First-principles data

Compound	Space group	System	Theory	Remark	Result
gaseous YH(tBu)2	-	name: bis(tert-butyl)hydridoyttrium	PBE0-D3(BJ)//ωB97X-D3(BJ)	not checked against measurements	first vertical ionization energy 7.01 eV; ionization energy (adiabatic, cation rearranged) 6.33 eV; electron affinity (adiabatic, anion rearranged) 0.67 eV; VDE of the rearranged anion 0.84 eV
amorphous In-Ga-O with In:Ga = 1:5	-	O atom (bonded to 3 Ga; 2.83 Å from the defect) at an O vacancy holding one H (charge -1; as H on metal; the missing O was bonded to 1 In and 2 Ga; nearest metals In at 1.8 Å, Ga at 2.0 Å, Ga at 2.2 Å, Ga at 3.3 Å and Ga at 3.5 Å)	HSE06 on r2SCAN geometries	such values missed their lab check; a learned potential made the glass; metals trap two of the electrons, and in HSE06 such forms are almost never as stable as charge +1	¹⁷O quadrupolar coupling constant C_Q 5.82 MHz
O vacancy close to the SiO2/Si0.75Ge0.25(001) interface, with unstrained Si0.75Ge0.25	-	3.1 Å from interface 1 in a-SiO2, coordinated by 2 Si	HSE	one site in one model; one charge is only metastable; this method missed its lab check; includes rebonding	ΔQ (+1/0) 12.7 amu^½ Å
diamond-cubic germanium	-	substitutional iron, at the measured lattice, charge -2, spin 2, about D2d symmetry, nucleus: Ge with 4 Ge at 2.44 to 2.46 Å, 3.97 Å from the atom with the most spin, mean of 8 alike	PBEsol on HSE06 geometries	another electronic state than HSE06's	local spin population from Voronoi analysis 0.019 electrons
amorphous In-Zn-O with In:Zn = 2:1	-	in the absence of defects	r2SCAN with semicore states	such values missed their lab check; a learned potential made the glass	site- and sample-averaged magnitude of the quadrupolar coupling C_Q for ¹⁷O (8 quenched samples) 2.75 MHz; average absolute oxygen-17 quadrupole coupling constant C_Q (smallest of 8 quenched samples) 2.61 MHz; mean absolute C_Q(¹⁷O), max. of 8 quenched samples 2.94 MHz; 1σ variation of the mean ¹⁷O C_Q magnitude across 8 quenched samples 0.10 MHz; average absolute ⁶⁷Zn quadrupole coupling constant C_Q over 8 quenched models 21.5 MHz; lowest average absolute ⁶⁷Zn quadrupole coupling constant C_Q of 8 quenched models 20.2 MHz
elementary step HCOOH* ⟶ CHOH* + O* on a Ru(10-15) surface precovered with 4-isopropyltoluene at 0.6 nm⁻²	-	1.69 nm² cell, cymene: p-cymene	harmonic transition-state theory on r2SCAN+rVV10//rev-vdW-DF2	the same calculation in rev-vdW-DF2 missed its lab check on clean surfaces' barriers; an adsorbed state may be short-lived; the barrier may be far too high, as the path may not begin at the reactant's lowest pose; the search may have missed a lower arrangement of the layer	log10 of the forward rate constant in s⁻¹ at 200 °C 2.5; log10 of the forward rate constant in s⁻¹ at 300 °C 4.3; log10 of the forward rate constant in s⁻¹ at 400 °C 5.6
zinc-blende ZnS	F-43m	N on S's site	HSE	not converged with the cell's size; a charge may not be stable; a lower state may be missing; the host's gap may be too narrow; not checked against measurements	(2+/0) thermodynamic transition level above the valence band edge 0.10 eV; (2+/0) thermodynamic transition level below the conduction band edge 3.27 eV
wurtzite aluminium nitride	P6_3mc	beryllium–magnesium defect pair (Be_Al–Mg_Al), charge -1, spin 1/2, about Cs symmetry, nucleus: Mg with 4 N at 1.98 to 2.20 Å, part of the defect, 2.2 Å from the atom with the most spin	r2SCAN on HSE06 geometries	the isotropic part lacks core polarization	A_iso(²⁵Mg) 4.00 MHz; b(²⁵Mg) = (A∥ − a)/2 -2.10 MHz